First-principles data

[transition-state theory with Eckart tunneling on PW6B95-D3(BJ)//ωB97X-D3(BJ)] gas-phase abstraction Ir(MeCp)(cod) + H → Ir(cyclo[C(CH2)CHCHCHCH])(cod) + H2, cod: 1,5-cyclooctadiene (remark: not checked against measurements): log10 of the rate constant in cm³ molecule⁻¹ s⁻¹ (100 °C, high-pressure limit) = -13.5, log10 of the rate constant in cm³ molecule⁻¹ s⁻¹ (200 °C, high-pressure limit) = -13.0, log10 of the rate constant in cm³ molecule⁻¹ s⁻¹ (300 °C, high-pressure limit) = -12.7, log10 of the rate constant in cm³ molecule⁻¹ s⁻¹ (400 °C, high-pressure limit) = -12.4
[transition-state theory with Eckart tunneling on PBE0-D3(BJ)//ωB97X-D3(BJ)] the gas-phase reaction NH3 + cyclo[OSiH2OSiH2OSiH2] → NH2SiH2OSiH2OSiH2OH, second reactant: a molecular model of a siloxane ring of three Si; surface modeled: silica (remark: not checked against measurements): log10 of the rate constant in cm³ molecule⁻¹ s⁻¹ (100 °C, high-pressure limit) = -28.1, log10 of the rate constant in cm³ molecule⁻¹ s⁻¹ (200 °C, high-pressure limit) = -24.9, log10 of the rate constant in cm³ molecule⁻¹ s⁻¹ (300 °C, high-pressure limit) = -22.7, log10 of the rate constant in cm³ molecule⁻¹ s⁻¹ (400 °C, high-pressure limit) = -21.2
[transition-state theory with Eckart tunneling on r²SCAN-D4//ωB97X-D3(BJ) (ωB97X-V for some structures)] MoOF4 + NH3 → Mo(NH2)(OH)F4 (addition, gas phase) (remark: not checked against measurements; may be far slower at low pressure): log10 of the rate constant in cm³ molecule⁻¹ s⁻¹ (100 °C, high-pressure limit) = -30.5, log10 of the rate constant in cm³ molecule⁻¹ s⁻¹ (200 °C, high-pressure limit) = -26.9, log10 of the rate constant in cm³ molecule⁻¹ s⁻¹ (300 °C, high-pressure limit) = -24.5, log10 of the rate constant in cm³ molecule⁻¹ s⁻¹ (400 °C, high-pressure limit) = -22.7
[transition-state theory with Eckart tunneling on ωB97M-V//ωB97X-D3(BJ)] the gas-phase silylation ZrF4 + SiH4 → Zr(SiH3)F3 + HF (remark: not checked against measurements): log10 of the rate constant in cm³ molecule⁻¹ s⁻¹ (100 °C, high-pressure limit) = -41.2, log10 of the rate constant in cm³ molecule⁻¹ s⁻¹ (200 °C, high-pressure limit) = -35.0, log10 of the rate constant in cm³ molecule⁻¹ s⁻¹ (300 °C, high-pressure limit) = -30.9, log10 of the rate constant in cm³ molecule⁻¹ s⁻¹ (400 °C, high-pressure limit) = -28.0
[transition-state theory with Eckart tunneling on r²SCAN-D4//ωB97X-D3(BJ)] the gas-phase reaction HfCl4 + Si(NH2)4 → Hf(NHSi(NH2)3)Cl3 + HCl, second reactant: a molecular model of an amino group; surface modeled: silicon nitride (remark: not checked against measurements; the pair has a much lower bound form, so the molecule may stay on the site instead; another of the model's groups binds in the highest saddle, which may lie too low; overstated, as the saddle lies below the reactants; the pair may be trapped as a complex): log10 of the rate constant in cm³ molecule⁻¹ s⁻¹ (100 °C, high-pressure limit) = -13.2, log10 of the rate constant in cm³ molecule⁻¹ s⁻¹ (200 °C, high-pressure limit) = -13.6, log10 of the rate constant in cm³ molecule⁻¹ s⁻¹ (300 °C, high-pressure limit) = -13.9, log10 of the rate constant in cm³ molecule⁻¹ s⁻¹ (400 °C, high-pressure limit) = -14.1
[transition-state theory with Eckart tunneling on PW6B95-D3(BJ)//ωB97X-D3(BJ)] the gas-phase abstraction Nb(CH3O)5 + H → Nb(CH3O)4(HCHO) + H2 (remark: not checked against measurements): log10 of the rate constant in cm³ molecule⁻¹ s⁻¹ (100 °C, high-pressure limit) = -12.7, log10 of the rate constant in cm³ molecule⁻¹ s⁻¹ (200 °C, high-pressure limit) = -12.4, log10 of the rate constant in cm³ molecule⁻¹ s⁻¹ (300 °C, high-pressure limit) = -12.1, log10 of the rate constant in cm³ molecule⁻¹ s⁻¹ (400 °C, high-pressure limit) = -11.9
[transition-state theory with Eckart tunneling on PW6B95-D3(BJ)//ωB97X-D3(BJ)] oxidative addition Mo(CO)5(g) + SiH4(g) → MoH(SiH3)(CO)5(g) (remark: the same calculation in ωB97M-V missed its lab check on rates; a far lower saddle may exist; may be far slower at low pressure): log10 of the rate constant in cm³ molecule⁻¹ s⁻¹ (100 °C, high-pressure limit) = -18.8, log10 of the rate constant in cm³ molecule⁻¹ s⁻¹ (200 °C, high-pressure limit) = -17.5, log10 of the rate constant in cm³ molecule⁻¹ s⁻¹ (300 °C, high-pressure limit) = -16.6, log10 of the rate constant in cm³ molecule⁻¹ s⁻¹ (400 °C, high-pressure limit) = -15.9
[transition-state theory with Eckart tunneling on PW6B95-D3(BJ)//ωB97X-D3(BJ)] the gas-phase ligand exchange TaCl5 + Si2H6 → TaHCl4 + SiH3SiH2Cl (remark: not checked against measurements): log10 of the rate constant in cm³ molecule⁻¹ s⁻¹ (100 °C, high-pressure limit) = -24.2, log10 of the rate constant in cm³ molecule⁻¹ s⁻¹ (200 °C, high-pressure limit) = -22.1, log10 of the rate constant in cm³ molecule⁻¹ s⁻¹ (300 °C, high-pressure limit) = -20.7, log10 of the rate constant in cm³ molecule⁻¹ s⁻¹ (400 °C, high-pressure limit) = -19.7
[transition-state theory with Eckart tunneling on r²SCAN-D4//ωB97X-D3(BJ)] gas-phase ligand-exchange reaction TiCl4 + SiH(CH3)3 → TiHCl3 + SiCl(CH3)3 (remark: not checked against measurements): log10 of the rate constant in cm³ molecule⁻¹ s⁻¹ (100 °C, high-pressure limit) = -28.0, log10 of the rate constant in cm³ molecule⁻¹ s⁻¹ (200 °C, high-pressure limit) = -25.1, log10 of the rate constant in cm³ molecule⁻¹ s⁻¹ (300 °C, high-pressure limit) = -23.1, log10 of the rate constant in cm³ molecule⁻¹ s⁻¹ (400 °C, high-pressure limit) = -21.7
[transition-state theory with Eckart tunneling on ωB97M-V//ωB97X-D3(BJ)] the gas-phase abstraction Ru(cymene)(chd) + OH → Ru(cyclo[C(C(CH3)2)CHCHC(CH3)CHCH])(chd) + H2O, chd: 1,3-cyclohexadiene, cymene: p-cymene (remark: not checked against measurements; overstated, as the saddle lies below the reactants): log10 of the rate constant in cm³ molecule⁻¹ s⁻¹ (100 °C, high-pressure limit) = -9.3, log10 of the rate constant in cm³ molecule⁻¹ s⁻¹ (200 °C, high-pressure limit) = -9.4, log10 of the rate constant in cm³ molecule⁻¹ s⁻¹ (300 °C, high-pressure limit) = -9.8, log10 of the rate constant in cm³ molecule⁻¹ s⁻¹ (400 °C, high-pressure limit) = -10.1
[transition-state theory with Eckart tunneling on r²SCAN-D4//ωB97X-D3(BJ)] gas-phase ligand-exchange reaction InF3 + Si2H6 → InHF2 + SiH3SiH2F (remark: not checked against measurements; overstated, as the saddle lies below the reactants): log10 of the rate constant in cm³ molecule⁻¹ s⁻¹ (100 °C, high-pressure limit) = -11.8, log10 of the rate constant in cm³ molecule⁻¹ s⁻¹ (200 °C, high-pressure limit) = -12.3, log10 of the rate constant in cm³ molecule⁻¹ s⁻¹ (300 °C, high-pressure limit) = -12.5, log10 of the rate constant in cm³ molecule⁻¹ s⁻¹ (400 °C, high-pressure limit) = -12.7
[transition-state theory with Eckart tunneling on ωB97M-V//ωB97X-D3(BJ)] bimolecular gas-phase addition [Ta((CH3)3CN)(N(CH3)2)3] + H2O → [Ta((CH3)3CNH)(N(CH3)2)3(OH)] (remark: not checked against measurements; may be far slower at low pressure): log10 of the rate constant in cm³ molecule⁻¹ s⁻¹ (100 °C, high-pressure limit) = -15.0, log10 of the rate constant in cm³ molecule⁻¹ s⁻¹ (200 °C, high-pressure limit) = -14.7, log10 of the rate constant in cm³ molecule⁻¹ s⁻¹ (300 °C, high-pressure limit) = -14.4, log10 of the rate constant in cm³ molecule⁻¹ s⁻¹ (400 °C, high-pressure limit) = -14.2